Calculated properties

Task: estimate the r2SCAN+rVV10 result for the Ir(111) surface carrying 11.8 adsorbed hydrogen atoms per nm², with no termination before adsorption (A = 0.76 nm² per surface cell) (remark: this method missed its lab check on level shifts).
Answer: surface work function 5.29 eV and change in work function from the unmodified surface -0.36 eV

Q: What does rev-vdW-DF2 give for an adlayer of PtCp on Pt(111) (lateral cell area: 1.29 nm²) (remark: lies above a mixture of thinner and denser layers in rev-vdW-DF2)?
A: The work function Φ at 1.6 nm⁻² is 4.11 eV, the mean net charge per adsorbate from Bader analysis, coverage 1.6 per nm² is 0.28 e, the work function Φ at 2.3 nm⁻² is 4.13 eV, the mean net charge per adsorbate from Bader analysis, coverage 2.3 per nm² is 0.02 e, the work function Φ at 3.9 nm⁻² is 3.96 eV and the mean net charge per adsorbate from Bader analysis, coverage 3.9 per nm² is 0.03 e.

Q: What does rev-vdW-DF2 give for an adlayer of atomic Ni on Ni-terminated δ-Ni2Si(100) (axes b < a < c) (lateral cell area: 1.05 nm²) (remark: lies above a mixture of thinner and denser layers in rev-vdW-DF2)?
A: The work function Φ at 7.6 nm⁻² is 4.82 eV, the mean net charge per adsorbate from Bader analysis, coverage 7.6 per nm² is -0.15 e, the work function Φ at 11.5 nm⁻² is 4.88 eV, the mean net charge per adsorbate from Bader analysis, coverage 11.5 per nm² is -0.13 e, the work function Φ at 13.4 nm⁻² is 4.96 eV and the mean net charge per adsorbate from Bader analysis, coverage 13.4 per nm² is -0.12 e.

Task: estimate the rev-vdW-DF2//r2SCAN+rVV10 result for a rearranged form of bare C54-TiSi2(001) (A = 1.57 nm² per surface cell).
Answer: surface work function 4.58 eV

Task: estimate the r2SCAN+rVV10 result for the Al(111) surface carrying 10.9 adsorbed oxygen atoms per nm², with no termination before adsorption (A = 0.83 nm² per surface cell) (remark: this method missed its lab check on level shifts).
Answer: surface work function 4.54 eV and change in work function from the unmodified surface 0.35 eV

Task: estimate the rev-vdW-DF2 result for an adlayer of atomic Si on Si-terminated TiSi(210) (axes b < c < a) (lateral cell area: 0.97 nm²) (remark: lies above a mixture of thinner and denser layers in rev-vdW-DF2).
Answer: work function Φ at 10.3 nm⁻² 4.93 eV, mean net charge per adsorbate from Bader analysis, coverage 10.3 per nm² -0.19 e, work function Φ at 12.3 nm⁻² 4.77 eV and mean net charge per adsorbate from Bader analysis, coverage 12.3 per nm² -0.15 e

Task: estimate the rev-vdW-DF2 result for CHC adlayer on the Si-terminated TaSi₂ (101̄2) facet (lateral cell area: 1.53 nm²).
Answer: work function Φ at 0.7 nm⁻² 4.86 eV, mean net charge per adsorbate from Bader analysis, coverage 0.7 per nm² -2.35 e, work function Φ at 2.6 nm⁻² 4.54 eV, mean net charge per adsorbate from Bader analysis, coverage 2.6 per nm² -2.22 e, work function Φ at 3.9 nm⁻² 4.28 eV and mean net charge per adsorbate from Bader analysis, coverage 3.9 per nm² -2.05 e

Task: estimate the rev-vdW-DF2 result for an adlayer of CoCp on Si-terminated CoSi2(111) (lateral cell area: 1.12 nm²).
Answer: work function Φ at 0.9 nm⁻² 4.13 eV, mean net charge per adsorbate from Bader analysis, coverage 0.9 per nm² 0.17 e, work function Φ at 1.8 nm⁻² 3.65 eV, mean net charge per adsorbate from Bader analysis, coverage 1.8 per nm² 0.09 e, work function Φ at 2.7 nm⁻² 3.42 eV and mean net charge per adsorbate from Bader analysis, coverage 2.7 per nm² 0.03 e

Q: What does rev-vdW-DF2 give for an adlayer of Cp on Mo/Si-terminated tetragonal MoSi2(110) (lateral cell area: 1.25 nm²)?
A: The work function Φ at 3.2 nm⁻² is 4.00 eV, the mean net charge per adsorbate from Bader analysis, coverage 3.2 per nm² is -0.79 e, the work function Φ at 4.0 nm⁻² is 4.61 eV, the mean net charge per adsorbate from Bader analysis, coverage 4.0 per nm² is -0.54 e, the work function Φ at 4.8 nm⁻² is 4.68 eV and the mean net charge per adsorbate from Bader analysis, coverage 4.8 per nm² is -0.50 e.

Task: estimate the r2SCAN+rVV10 result for the Mo(110) surface carrying 14.3 adsorbed hydrogen atoms per nm², with no termination before adsorption (A = 0.84 nm² per surface cell) (remark: this method missed its lab check on level shifts).
Answer: surface work function 4.69 eV and change in work function from the unmodified surface 0.03 eV

Task: estimate the rev-vdW-DF2 result for AlF(ads) on IrAl(110), mixed Al–Ir termination (lateral cell area: 1.02 nm²) (remark: the surface itself rearranges).
Answer: work function Φ at 13.7 nm⁻² 4.52 eV

Q: What does r2SCAN+rVV10 give for pseudomorphic Co on bare TiC(100) (1 monolayer)?
A: The surface work function is 4.27 eV, the shortest bond from the contact layer to a substrate C atom is 1.87 Å, the first-layer Bader charge per atom is 0.07 e, the size of the outermost atomic layer's Hirshfeld spin moment, per atom is 2.36 μ_B and the surface d-band center vs. E_F, top layer is -1.65 eV.

Q: What does rev-vdW-DF2 give for the NH₂ adlayer on the Si-terminated HfSi(210) surface (b < c < a) (lateral cell area: 1.07 nm²) (remark: the surface itself rearranges)?
A: The work function Φ at 9.4 nm⁻² is 2.84 eV and the mean net charge per adsorbate from Bader analysis, coverage 9.4 per nm² is -0.64 e.

Task: estimate the rev-vdW-DF2 result for the CH₃O adsorbate layer on the N termination of ε-TaN(101̄1) (lateral cell area: 1.12 nm²) (remark: the surface itself rearranges; a forced packing, past saturation).
Answer: work function Φ at 11.6 nm⁻² 3.06 eV, mean net charge per adsorbate from Bader analysis, coverage 11.6 per nm² -0.60 e, work function Φ at 12.5 nm⁻² 2.54 eV and mean net charge per adsorbate from Bader analysis, coverage 12.5 per nm² -0.63 e

Task: estimate the r2SCAN+rVV10 result for coherently strained Fe on Pt(100) (coverage of 1 monolayer).
Answer: surface work function 4.51 eV, shortest bond from the contact layer to a substrate Pt atom 2.61 Å, first-layer Bader charge per atom 0.48 e, size of the outermost atomic layer's Hirshfeld spin moment, per atom 3.24 μ_B and surface d-band center vs. E_F, top layer -1.47 eV

Q: What does r²SCAN give for a free-standing [111] nanowire (d = 0.42 nm) of Mo₃Si in Pm3̄n, No. 223 (modeled as a periodic Mo₆Si₂ cell of 8 atoms) (remark: this method missed its lab check on elements' work functions; partly reconstructed from the ideal cut; counted from a Fermi level inside its gap)?
A: The Φ is 3.92 eV.

Task: estimate the rev-vdW-DF2 result for an adlayer of RuCp on Ru(0001) (lateral cell area: 1.59 nm²).
Answer: work function Φ at 2.5 nm⁻² 3.96 eV, mean net charge per adsorbate from Bader analysis, coverage 2.5 per nm² 0.02 e, work function Φ at 3.1 nm⁻² 3.79 eV, mean net charge per adsorbate from Bader analysis, coverage 3.1 per nm² 0.00 e, work function Φ at 3.8 nm⁻² 3.66 eV and mean net charge per adsorbate from Bader analysis, coverage 3.8 per nm² -0.02 e

Q: What does r2SCAN+rVV10 give for a single Sr adatom on suspended graphene with a six-atom vacancy formed by removing one hexagonal ring (adsorption minimum, periodically repeated 66-atom sheet)?
A: The work function on the side with the atom is 4.80 eV.

Q: What does rev-vdW-DF2//r2SCAN+rVV10 give for Br-adsorbed RuAl(110) (θ = 12.0 Br/nm², initially adsorbate-free surface) (A = 1.00 nm² per surface cell) (remark: a rebuilt layer, which a real surface needn't reach; r2SCAN+rVV10 missed its lab check on level shifts; r2SCAN+rVV10's magnetism here may be an artefact)?
A: The surface work function is 6.32 eV and the change in work function from the unmodified surface is 1.39 eV.

Task: estimate the r2SCAN+rVV10 result for coherently strained Ni on Ir(100) (2 ML thick).
Answer: surface work function 4.77 eV, shortest bond from the contact layer to a substrate Ir atom 2.60 Å, first-layer Bader charge per atom 0.13 e, size of the outermost atomic layer's Hirshfeld spin moment, per atom 0.89 μ_B and surface d-band center vs. E_F, top layer -1.52 eV

Task: estimate the rev-vdW-DF2 result for N adatom overlayer on Rh(211) (lateral cell area: 1.07 nm²) (remark: the surface itself rearranges; at best metastable in rev-vdW-DF2).
Answer: work function Φ at 16.9 nm⁻² 6.09 eV and mean net charge per adsorbate from Bader analysis, coverage 16.9 per nm² -0.68 e

Task: estimate the rev-vdW-DF2 result for CH₃C(ads) on CoSi(100), mixed Co–Si termination (lateral cell area: 1.17 nm²) (remark: the surface itself rearranges; lies above a mixture of thinner and denser layers in rev-vdW-DF2).
Answer: work function Φ at 9.4 nm⁻² 3.69 eV and mean net charge per adsorbate from Bader analysis, coverage 9.4 per nm² -1.26 e

Q: What does r2SCAN+rVV10 give for pseudomorphic Ti on Mo(110) (2 monolayers)?
A: The surface work function is 4.24 eV, the shortest bond from the contact layer to a substrate Mo atom is 2.77 Å, the size of the outermost atomic layer's Hirshfeld spin moment, per atom is 1.33 μ_B and the surface d-band center vs. E_F, top layer is 1.41 eV.

Q: What does RPBE on rescaled r2SCAN geometries give for a free-standing 0.95 nm diameter [100] nanowire of RhAl in Pm-3m (16 atoms per repeat, as Al8Rh8) (remark: this method missed its lab check on elements' work functions)?
A: The Φ is 4.23 eV.